BEEF-vdW predicts that a Hf$_{Pt}$ center in Pt$_2$B in P6$_3$/mmc (25% Hf) has a DOS near E$_F$ (about ±0.4 eV) of 0.599 states/eV per atom.

DFT (PBEsol) gives a Mn$_{Co}$ center in Co$_2$AlSi$_2$ in P$\bar{3}$m1 (1 in 12) a DOS near E$_F$ (about ±0.4 eV) of 0.448 states/eV per atom.

LAK predicts that Nb3Cr in Fm-3m has a DOS near E$_F$ (about ±0.4 eV) of 1.206 states/eV per atom.

DFT (PBEsol) gives MoCo$_5$ in R$\bar{3}$c a DOS near E$_F$ (about ±0.4 eV) of 1.321 states/eV per atom, a spin polarisation of the electronic states near the Fermi level of -23.88 % and a largest on-site spin moment of 1.057 Bohr magnetons.

DFT (PBEsol) predicts that U$_3$Pt$_3$Sn$_4$ in I$\bar{4}$3d (remark: not the ground state) has a DOS near E$_F$ (about ±0.4 eV) of 2.072 states/eV per atom, a spin polarisation of the electronic states near the Fermi level of 45.24 % and a largest on-site spin moment of 0.907 Bohr magnetons.

TASK predicts that a neutral V$_{Hf}$ center in Hf$_2$Ti$_2$C$_3$N in R$\bar{3}$m (32-atom cell) has a DOS near E$_F$ (about ±0.4 eV) of 0.213 states/eV per atom.

DFT (r2SCAN) predicts that a Si$_{Ge}$ center in Fe$_{12}$CoGe$_3$ in Pm$\bar{3}$m (1 in 6) has a DOS near E$_F$ (about ±0.4 eV) of 0.678 states/eV per atom, a spin polarisation of the electronic states near the Fermi level of -48.77 %, a total spin moment m$_s$ of the cell of 64.77 Bohr magnetons and a largest on-site spin moment of 2.912 Bohr magnetons.

r2SCAN+rVV10+SOC gives Ge substituting for Ga (site 3 of 3) in Ba2MgGa4Al3 in C222 (1 in 12) a DOS near E$_F$ (about ±0.4 eV) of 0.270 states/eV per atom.

DFT (PBEsol) predicts that Ta$_3$B$_2$ in P4/mbm has a DOS near E$_F$ (about ±0.4 eV) of 0.278 states/eV per atom.

r2SCAN+rVV10 predicts that tetragonal Cu$_3$AsS$_4$ has a DOS near E$_F$ (about ±0.4 eV) of 0.171 states/eV per atom.

hybrid DFT (HSE06) gives EuMn$_2$As$_2$ in P$\bar{3}$m1 a DOS near E$_F$ (about ±0.4 eV) of 0.097 states/eV per atom and a largest on-site spin moment of 6.875 Bohr magnetons.

hybrid DFT (HSE06) predicts that La$_2$Rh$_3$Zn in P6$_3$/mmc has a DOS near E$_F$ (about ±0.4 eV) of 0.462 states/eV per atom.